compound & space group & system & theory & remark & result & lab value \\
\hline
Ga2AlSb3 & P3m1 & Si substituting for Al, 1 in 4 & PBE & doubtful & substitution energy 1.16 eV & - \\
willemite-II Si3N4 & I-43d & neutral Si vacancy, 28-atom cell & PBE & - & calculated widest gap near the Fermi level 3.323 eV; calculated gap between filled and empty levels 0.000 eV & undoped Si3N4 (amorphous): band gap 5.0 eV (approximate value) \\
InGaCu$_2$O$_4$ & No. 164 & - & PBEsol & - & lattice constant a 3.138 Å; lattice constant c 11.54 Å & - \\
SnGe$_3$O$_8$ & No. 47 & - & PBEsol & - & calculated band gap 1.04 eV & - \\
Mn$_2$OS & No. 166 & neutral O vacancy defect (Vac$_{\mathrm{O}}$), 28 atoms per supercell, pure elements as reference & LDA & not the ground state; doubtful: it includes the strain energy of another functional's geometry & formation energy 4.24 eV & - \\
SnHfO3 & R-3 & sheet, 2 layers & HSE06@PBE & - & calculated band gap 3.33 eV & - \\
InB$_2$P$_2$As & No. 119 & neutral antisite B on the P sublattice (B$_{\mathrm{P}}$), 30 atoms per supercell, pure elements as reference & PBEsol & - & formation energy 0.69 eV & - \\
Rh$_2$Ir(11$\bar{2}$0) surface & No. 164 & 4.1 Å thick film & MACE-MPA-0 (machine-learned potential) & - & surface energy 2.51 J/m² & - \\
AgLi & - & (001)-cut slab, ~9 Å thick, outermost Ag replaced by Zn & PBE & - & mean distance to the nearest neighbour 2.695 Å; height between the outermost atoms 7.744 Å; distance from a replaced site to the nearest atom of the rest of the film 2.639 Å & - \\
Ga$_2$SeS & No. 186 & S-site P (P$_{\mathrm{S}}$), -1.5% biaxial strain in the (0001) plane, 1/8 doping & PBE+D3(BJ) & - & substitution energy 1.83 eV & - \\
Hg$_2$CdTe$_3$ & - & (010)-cut slab, slab thickness ca. 14 Å, Miller indices {110} in the underlying cubic lattice, Se substitution at the outermost Te positions & PBE & - & electron affinity 4.59 eV & - \\
AlInO$_3$(010) surface & No. 9 & 9.1 Å thick film & RPBE & doubtful: the cells may differ in a second way, such as a distortion that only some of them made, so their differences needn't come from the stated change & ionization potential 6.45 eV & - \\